crystal & symmetry & method & result \\
\hline
In4CaAs2 & C2/m & PET-OMat-S (machine-learned potential) & formation energy -0.3 eV/atom \\
MgAu2SiS3Se & Cm & WC & hole mass (harmonic mean over directions) 0.458 m_e \\